At the DFT-PBEsol level, Au3Ag2In (space group No. 187) (+0.75% shear, axes [11-20] and [0001]) shows a lowest zone-centre optic mode frequency (negative when imaginary) of 32.02 1/cm.
At the MACE-MPA-0 (machine-learned potential) level, NiAuAgIn2 (space group No. 156) shows a lowest zone-centre optic mode frequency (negative when imaginary) of 49.53 1/cm.
According to DFT-PBEsol, ZrTa2Nb2 (space group No. 12) has a lowest zone-centre optic mode frequency (negative when imaginary) of 69.32 1/cm.
At the DFT-HSE06 level, YPd2Al (space group No. 194) (+2.25% shear, axes [11-20] and [1-100]) shows a lowest zone-centre optic mode frequency (negative when imaginary) of 72.99 1/cm.
At the rVV10 level, ordered ZrSSe0.5Te0.5 (space group No. 156) (+1.5% equibiaxial strain in (0001), other strain components zero) shows a lowest zone-centre optic mode frequency (negative when imaginary) of 24.01 1/cm.
At the EAM (force field) level, CsCl-type CoAl (under biaxial strain of +1% in the (111) plane) shows a lowest zone-centre optic mode frequency (negative when imaginary) of 275.9 1/cm.
At the DFT-r2SCAN level, ordered Ba0.5Sr0.5WO4 (space group No. 82) shows a lowest zone-centre optic mode frequency (negative when imaginary) of 67.17 1/cm, a relative permittivity ε_r (electronic contribution, averaged over directions) of 3.304, a mean long-wavelength refractive index of 1.818 and a signed birefringence (n_ε − n_ω) of 0.003.
According to DFT-HSE06, Ba2CuZn (space group No. 160) has a lowest zone-centre optic mode frequency (negative when imaginary) of 37.28 1/cm.
According to PET-OMat-S (machine-learned potential), Al5NAs4 (space group No. 44) has a lowest zone-centre optic mode frequency (negative when imaginary) of 76.64 1/cm.
According to HSE03, NiSn (space group Pmmn) has a lowest zone-centre optic mode frequency (negative when imaginary) of 78.29 1/cm.
According to DFT-r2SCAN, Hg3SSe2 (space group P3m1) (on the lattice of Cd3SSe2) has a lowest zone-centre optic mode frequency (negative when imaginary) of 14.31 1/cm.
According to DFT-PBEsol, KBC (space group No. 187) has a lowest zone-centre optic mode frequency (negative when imaginary) of 167.4 1/cm.